DFT results

| Crystal | Space group | Functional | Result |
|---|---|---|---|
| AuPd2Y8 | C2/m | DFT (r2SCAN) | elastic constant C11 74.0 GPa; elastic constant C12 35.0 GPa; elastic constant C13 53.2 GPa; elastic constant C22 96.0 GPa; elastic constant C23 44.6 GPa; elastic constant C33 78.4 GPa |
| YSb3O9 | Cmcm | DFT (r2SCAN) | elastic constant C11 329 GPa; elastic constant C12 58.3 GPa; elastic constant C13 50.5 GPa; elastic constant C22 283 GPa; elastic constant C23 108 GPa; elastic constant C33 325 GPa |
| Pt6ZnBi | P4/mmm | DFT (r2SCAN) | elastic constant C11 271 GPa; elastic constant C12 178 GPa; elastic constant C13 174 GPa; elastic constant C33 262 GPa; elastic constant C44 61.5 GPa; elastic constant C66 69.3 GPa |
| ZnAg2Sc8 | C2/m | DFT (r2SCAN) | elastic constant C11 118 GPa; elastic constant C12 40.3 GPa; elastic constant C13 48.6 GPa; elastic constant C22 131 GPa; elastic constant C23 44.5 GPa; elastic constant C33 117 GPa |